Calculated properties

HfZrO₄ (Pc), nitrogen–yttrium complex (NO–YZr), polar o-phase, alternating Hf/Zr (001) layers, q = +3, 3-coordinate O site, defect point group C1 | PBEsol at r²SCAN's lattice | average distance between the defect N atom and 2 neighboring O atoms: 1.350 angstrom
cubic Y2O3 (Ia-3), N on O's site next to a vacancy of Y, charge +2, C1 symmetry | PBEsol at r²SCAN's lattice | average distance between the defect N atom and 2 neighboring O atoms: 1.266 angstrom